Simulation summary

Formula & Symmetry & Case & Method & Remark & Defect formation energy [eV] \\
\hline
C2O6RbTl & R-3, rhombohedral & neutral point defect Va_{Rb}, pure-element reservoirs, 40-atom supercell & HSE & doubtful: it includes the strain energy of another functional's geometry & 5.85 \\